Within DFT-LDA, a substitutional Ge impurity at the Si site (Ge_Si) in Ga2SiTe (space group #122) (sublattice concentration 1/8) (remark: doubtful: it includes the strain energy of another functional's geometry) is found to have a substitutional energy of -0.21 eV.

A substitutional Ta impurity at the In site (Ta_In) in indium monotelluride-II (sublattice concentration 1/16) was studied in optB86b-vdW (remark: doubtful: it includes the strain energy of another functional's geometry), where its substitutional energy equals 0.86 eV.

A substitutional Zn impurity at the Ga site (Zn_Ga) (4-fold site) in Sr2Pt4Ga3Si (space group #21) (sublattice concentration 1/9) was studied in DFT (PBEsol), where its substitutional energy equals 0.37 eV.

A substitutional Si impurity at the Ga site (Si_Ga) (site 3 of 4) in InGa4P4As (space group #8) (sublattice concentration 1/12) was studied in PET-OMat-S (machine-learned potential), where its substitutional energy equals 0.81 eV.

Within SevenNet-0+D3(BJ) (machine-learned potential), I substituting for Se (next to 3 Ti) in TiSn2S2Se4 (space group P-3m1) (1 in 16) is found to have a substitutional energy of -0.32 eV.

Mg substituting for In in LaCuIn (space group P31m) (1 in 9) was studied in PET-MAD-S 1.6 (machine-learned potential), where its substitutional energy equals 0.70 eV.

A substitutional P impurity at the O site (P_O) (site 1 of 6) in Zn2BiVO6 (space group #2) (sublattice concentration 1/24) was studied in r2SCAN meta-GGA, where its substitutional energy equals 5.93 eV.

N substituting for S (site 3 of 4) in Ca2GeS4 (space group P21) (1 in 16) was studied in r2SCAN+D3(BJ), where its substitutional energy equals 3.24 eV.

Within DFT (PBEsol), a substitutional Ge impurity at the P site (Ge_P) in Al2BP2As (space group #119) (sublattice concentration 1/18) is found to have a substitutional energy of 1.50 eV.

Within optB88-vdW, Zn substituting for Li in LiCd2GaSe4 (space group I-4) (1 in 4) (remark: doubtful: it includes the strain energy of another functional's geometry) is found to have a substitutional energy of 1.84 eV.

Within r2SCAN+rVV10, a substitutional Zr impurity at the Fe site (Zr_Fe) in naquite (iron monosilicide) (sublattice concentration 1/32) (remark: doubtful: it includes the strain energy of another functional's geometry) is found to have a substitutional energy of 0.96 eV.

A substitutional N impurity at the O site (N_O) in MgLa2YO (space group #123) (sublattice concentration 1/6) was studied in SevenNet-l3i5 (machine-learned potential), where its substitutional energy equals 2.38 eV.

A substitutional Hf impurity at the Ni site (Hf_Ni) in β-nickel monoaluminide (sublattice concentration 1/16) was studied in optB86b-vdW (remark: doubtful: it includes the strain energy of another functional's geometry), where its substitutional energy equals 2.91 eV.

A substitutional Mn impurity at the Mg site (Mn_Mg) (9-fold site) in Ba3CaMg4 (space group #123) (sublattice concentration 1/16) was studied in r2SCAN meta-GGA, where its substitutional energy equals 0.82 eV.

Within SevenNet-0 (machine-learned potential), a substitutional Ag impurity at the Zn site (Ag_Zn) (site 1 of 4) in Hg3Zn4Te7 (space group #8) (sublattice concentration 1/12) is found to have a substitutional energy of 0.73 eV.

Within MS1, a substitutional Cd impurity at the Tl site (Cd_Tl) in Tl2Pt2O7 pyrochlore (sublattice concentration 1/8) (remark: doubtful: it includes the strain energy of another functional's geometry) is found to have a substitutional energy of -0.15 eV.

A substitutional In impurity at the Tl site (In_Tl) in Tl2Hg3Se4 (space group #15) (sublattice concentration 1/8) was studied in DFT (PBEsol), where its substitutional energy equals 0.18 eV.

Within HSE06+D3(BJ), a substitutional S impurity at the O site (S_O) (site 8 of 8) in MgSn3Zn4O8 (space group #6) (sublattice concentration 1/16) is found to have a substitutional energy of 2.75 eV.

A substitutional I impurity at the Se site (I_Se) (6-fold site) in SrCaMnSe3 (space group #63) (sublattice concentration 1/18) was studied in PET-OMat-S (machine-learned potential) (remark: not the ground state), where its substitutional energy equals 1.30 eV.

Within N12, a substitutional Te impurity at the Sb site (Te_Sb) (site 3 of 4) in In6PAsSb4 (space group #1) (sublattice concentration 1/8) (remark: doubtful) is found to have a substitutional energy of -0.07 eV.

Within SevenNet-l3i5 (machine-learned potential), Sn substituting for As (site 2 of 2) in Cs2As3 (space group Fmmm) (1 in 18) is found to have a substitutional energy of 0.50 eV.

Within DFT (PBEsol), a substitutional H impurity at the O site (H_O) in reidite (zirconium orthosilicate) (space group #88) (sublattice concentration 1/16) is found to have a substitutional energy of 5.92 eV.

Within HSE06 hybrid DFT, Sb substituting for Te (next to 2 Cd and 2 Hg) in Cd3HgSe2Te2 (space group Cm) (1 in 8) (remark: doubtful: it includes the strain energy of another functional's geometry) is found to have a substitutional energy of 1.60 eV.

Within r2SCAN meta-GGA, a substitutional H impurity at the O site (H_O) in rutile ruthenium(IV) oxide (sublattice concentration 1/16) is found to have a substitutional energy of 2.63 eV.